Simulation summary

- the reaction CH2CCHNCH* → CH2CCHN* + CH* on Al/Cu-terminated θ-CuAl2(101): RPBE//rev-vdW-DF2 (remark: the surface itself rearranges) energy barrier for the surface reaction from the adsorbed initial state 1.51 eV
- reaction Ru(dmpd)2* → Ru(dmpd)* + dmpd* on Ru(0001) precovered with 5.0 O per nm², 1.59 nm² cell, dmpd: 2,4-dimethylpentadienyl: RPBE//rev-vdW-DF2 (remark: DFT didn't follow the whole path; the reactant is unbound in this method, so this means little) energy barrier for the surface reaction from the adsorbed initial state 1.01 eV
- N2O* dissociation to N2* and O* on the Rh(111) surface at a Cp precoverage of 1.9 nm⁻², 1.57 nm² surface supercell: optB88-vdW//rev-vdW-DF2 (remark: the same calculation in rev-vdW-DF2 missed its lab check on clean surfaces' barriers) energy barrier for the surface reaction from the adsorbed initial state 0.05 eV, reverse barrier height, Eb,rev, from products at infinite separation on the surface 2.45 eV, ETS − E(gas-phase reactant) -0.80 eV
- the reaction H2O2* → OOH* + H* on Mo(110) precovered with 10.7 O per nm², 1.12 nm² cell: RPBE//rev-vdW-DF2 (remark: an adsorbed state may be short-lived; the layer has a lower arrangement that the search missed; only an estimate, as no saddle converged) energy barrier for the surface reaction from the adsorbed initial state 1.05 eV
- elementary step CHCHCHCHCCH* + * → CHCHCCHCCH* + H* on Ir(100): optB88-vdW//rev-vdW-DF2 (remark: the same calculation in rev-vdW-DF2 missed its lab check) energy barrier for the surface reaction from the adsorbed initial state 0.78 eV